DFT results

* NbScGe (P4/nmm, no. 129): PBEsol (remark: without LO-TO splitting) highest optical phonon frequency at Γ 273 1/cm
* rubidium indium molybdate (P-3m1, no. 164), N_O center (1-fold site), 1 in 24: HSE06 calculated largest energy gap near the Fermi level 2.865 eV, calculated energy of the lowest unoccupied state relative to the highest occupied state 1.542 eV, net spin magnetic moment per cell 1 μB, largest atomic spin magnetic moment 0.561 μB
* In2CdSeTe3 (P1, no. 1), V_In (q = 0) center (site 1 of 2), 35-atom cell, from the pure elements: r²SCAN E_f 3.44 eV
* In3Se2S2 (110) (C2/m, no. 12), 3.7 Å film: PBEsol+D3(BJ) work function Φ 5.28 eV
* CdPb4Te5 (C2/m, no. 12), Al_Pb center (site 2 of 2), 1 in 12: PBEsol unit-cell edge length a 7.727 Å, cell length b 4.479 Å, lattice parameter c 18.34 Å, mean dopant-site bond length (CN = 6) 2.911 Å, relative change in mean atomic volume -2.013 %
* Au4La3Sr (P4/mmm, no. 123), Sr_La (q = 0) center (site 2 of 3), 32-atom cell, from the pure elements: PET-OMat-S (machine-learned potential) E_f 0.02 eV
* ZrSSe (P6_3mc, no. 186), V_Se (q = 0) center, 24-atom cell, from the pure elements: SevenNet-l3i5+D3(BJ) (machine-learned potential) E_f 2.90 eV
* MoNbZr6C8 (C2/m, no. 12), Nb_Zr (q = 0) center (site 3 of 3), 48-atom cell, from the pure elements: r2SCAN+SOC (remark: doubtful: it includes the strain energy of another functional's geometry) E_f 0.72 eV
* Pd9Cr2Sb (P4/mmm, no. 123), Sb_Pd (q = 0) center (site 1 of 4), 24-atom cell, from the pure elements: PET-OMat-S (machine-learned potential) E_f 2.06 eV
* CuRu2PtZn (C2/c): HSE06 calculated energy band gap 0.00 eV
* VK2Br6 (110) (C2/m, no. 12), 11.7 Å film: PBEsol+DMFT largest local d moment surviving at long times in the paramagnet 1.125 μB, largest instantaneous d-shell magnetic moment 1.743 μB
* Bi2CaF8, film with its surfaces parallel to the (100) planes, about 8 Å thick (on the ordered crystal's own axes): HSE06 calculated energy band gap 5.68 eV
* ZnHgCd3S5 (R3m, no. 160): PET-MAD-S 1.6 (machine-learned potential) formation energy per atom -0.72 eV per atom
* Al10IrNi3Co4Pt2 (Cm, no. 8): r²SCAN magnetization M 0.29 μ_B/atom
* Hf2Ti2CN3 (R3m): PBEsol mean density of states in a window of roughly ±0.4 eV centred on E_F 0.318 states/eV per atom
* WUN4 (P4/mmm, no. 123): r2SCAN+SOC volume per atom 10.9 Å³/atom